First-principles data

(110) beta-MoZnO4 surface, 10.8 Å film
functional: HISS
ionization potential: 9.89 eV